{"compound": "calcium-doped GaSb (F-43m) with a dopant concentration of 5.5×10²⁰ atoms/cm³ (3.12% of the gallium replaced)", "system": "periodic neutral doping, host r2SCAN-rVV10 lattice, site symmetry 3m, without spin-orbit coupling", "method": "TASK on r2SCAN geometries", "remark": "not checked against measurements; another form is close in energy, and other methods may prefer it", "ratio of free-hole concentration to dopant concentration": 1}
{"compound": "Ge (Fd-3m) with V on 1.56% of the Ge sites (6.8×10²⁰ cm⁻³)", "system": "periodic array of neutral dopants, at the undoped r2SCAN lattice, no spin-orbit coupling, conduction band edge taken at L", "method": "LAK on r2SCAN geometries", "remark": "not checked against measurements", "ratio of free-hole concentration to dopant concentration": 1}
{"compound": "beryllium-doped SiGe (F-43m) with a dopant concentration of 7.3×10²⁰ atoms/cm³ (3.12% of the silicon replaced)", "system": "ordered alloy, neutral dopants in a periodic supercell, undoped r2SCAN lattice parameters, without SOC", "method": "TASK on r2SCAN geometries", "remark": "not checked against measurements", "ratio of free-hole concentration to dopant concentration": 2}
{"compound": "calcium-doped GaAs (F-43m) with a dopant concentration of 3.4×10²⁰ atoms/cm³ (1.56% of the gallium replaced)", "system": "periodically repeated neutral dopants, lattice constants fixed at the undoped r2SCAN values, no SOC", "method": "r²SCAN", "remark": "not checked against measurements", "ratio of free-hole concentration to dopant concentration": 1}